First-principles data

CdGaSbS in Pmn2₁ (temperature: 300) was studied in Boltzmann equation in the hybrid HSE06, where its mean lattice thermal conductivity in HSE06 at 300 K equals 8.7 W/(m K), its lattice thermal conductivity in its worst direction at 300 K by the Boltzmann equation in HSE06 equals 7.24 W/(m K), its ratio of the best direction's lattice thermal conductivity to the worst's at 300 K by the Boltzmann equation in HSE06 equals 1.36, its mean width of the phonons, as a share of their frequency, at 300 K by the Boltzmann equation in HSE06 equals 1.19 % and its share of the lattice thermal conductivity that is tunnelling between modes at 300 K by the Boltzmann equation in HSE06 equals 0.55 %.
CuZn₂GaS₄ in I4̄ (temperature: 300) was studied in Boltzmann equation in the hybrid HSE06, where its mean lattice thermal conductivity in HSE06 at 300 K equals 14.56 W/(m K), its lattice thermal conductivity in its worst direction at 300 K by the Boltzmann equation in HSE06 equals 14.55 W/(m K), its ratio of the best direction's lattice thermal conductivity to the worst's at 300 K by the Boltzmann equation in HSE06 equals 1.00, its mean width of the phonons, as a share of their frequency, at 300 K by the Boltzmann equation in HSE06 equals 2.40 % and its share of the lattice thermal conductivity that is tunnelling between modes at 300 K by the Boltzmann equation in HSE06 equals 1.00 %.
Within Boltzmann equation in the hybrid HSE06, MgZn4O5 in Cmc21 (temperature: 300) is found to have a mean lattice thermal conductivity in HSE06 at 300 K of 27.7 W/(m K), a lattice thermal conductivity in its worst direction at 300 K by the Boltzmann equation in HSE06 of 23.73 W/(m K), a ratio of the best direction's lattice thermal conductivity to the worst's at 300 K by the Boltzmann equation in HSE06 of 1.36, a mean width of the phonons, as a share of their frequency, at 300 K by the Boltzmann equation in HSE06 of 0.89 % and a share of the lattice thermal conductivity that is tunnelling between modes at 300 K by the Boltzmann equation in HSE06 of 1.39 %.
Within Boltzmann equation in the hybrid HSE06+D3, Sn2Te3 in Pnma (temperature: 300) (remark: without scattering by electrons) is found to have a mean lattice thermal conductivity in HSE06 at 300 K of 0.833 W/(m K), a lattice thermal conductivity in its worst direction at 300 K by the Boltzmann equation in HSE06 of 0.36 W/(m K) and a ratio of the best direction's lattice thermal conductivity to the worst's at 300 K by the Boltzmann equation in HSE06 of 4.59.
Within Boltzmann equation in the hybrid HSE06, Ca₂BeN₂ in C2/m (temperature: 300) is found to have a mean lattice thermal conductivity in HSE06 at 300 K of 7.45 W/(m K), a lattice thermal conductivity in its worst direction at 300 K by the Boltzmann equation in HSE06 of 5.57 W/(m K), a ratio of the best direction's lattice thermal conductivity to the worst's at 300 K by the Boltzmann equation in HSE06 of 1.51, a mean width of the phonons, as a share of their frequency, at 300 K by the Boltzmann equation in HSE06 of 1.75 % and a share of the lattice thermal conductivity that is tunnelling between modes at 300 K by the Boltzmann equation in HSE06 of 4.11 %.